Calculated properties

| Compound | Case | Theory | Remark | Core-level C 1s binding-energy shift (relative to C bonded to 3 H and C in gaseous AlEt3) [eV] |
|---|---|---|---|---|
| dried amorphous SiO2, with strained, exposed Si and 1.4 free OH per nm² | C atom (in C2H5; bonded to 3 H and C) of reacted AlEt3 (split into C4H10Al (on O) and C2H5 (on Si)), coverage 0.69 per nm² | PBEsol ΔSCF on r2SCAN+rVV10 geometries | not checked against measurements; one small patch, and a learned potential made the glass; the surface is metastable, as it has a lower form; other products may be lower | 0.23 |